* hexagonal As2CaO6 (space group P63/mcm): r²SCAN phonon free energy F_ph(50 K) 81 meV per atom, phonon free energy F_ph(100 K) 80 meV per atom, phonon free energy F_ph(200 K) 74 meV per atom, phonon free energy F_ph(298 K) 62 meV per atom, phonon free energy F_ph(600 K) -8 meV per atom, phonon free energy F_ph(1000 K) -155 meV per atom
* monoclinic monocalcium aluminate (space group P21/m): r²SCAN specific heat capacity at 300 K 0.772 J/(g K)